Ga_Hf defect near the interface between amorphous HfO$_{2}$ and the amorphous In$_{3}$GaZn$_{2}$O$_{8}$ beneath it, distance to interface 1 = 0.1 Å, in a-In$_{3}$GaZn$_{2}$O$_{8}$, O coordination number 6 by r²SCAN (remark: one site in one model; a metastable level in HSE06; the glass itself may hold the carrier; involves a charge at which the stack's own anions bond to each other; the same calculation in HSE06 missed its lab check) -> trap energy E$_{T}$ − E$_{V}$ for the +1/0 transition, with respect to the a-In$_{3}$GaZn$_{2}$O$_{8}$ valence band 0.55 eV